First-principles data

Task: estimate the DFT-PBEsol result for RuOs₂O₆ [P4₂/mnm, #136].
Answer: formation energy -1.04 eV/atom

Q: What does r2SCAN+D4 give for (SBr2Cl)(SO3Cl) [P-1] (species: SO2)?
A: The energy to give off SO2 is 0.55 eV per molecule and the mass that the first step gives off as SO2 is 18.7 %.